Computed values

Formula	Symmetry	Theory	m_e* [mₑ]
NaPtPaSe3	Cmcm, #63	r2SCAN	12.00
Na3LiFeH6	R-3m, #166	r2SCAN	0.97
Tl3YSb2S6	C2/m	r2SCAN+rVV10	0.24
RbH2SI	Pmma, #51	r2SCAN+rVV10	0.45